Q: What does r²SCAN+rVV10 give for a bilayer of ZrSSe (S-Zr-Se from the bottom) midway between AbC AbC and AbC BcA stacking (anion positions in capital letters, lowest atomic plane first) (remark: not checked against measurements)?
A: The stacking energy relative to AbC AbC is 25.28 meV per unit cell, the interlayer gap Δz between the interfacial atomic planes is 3.208 Å and the ΔV (top vacuum − bottom vacuum) is -142.2 mV.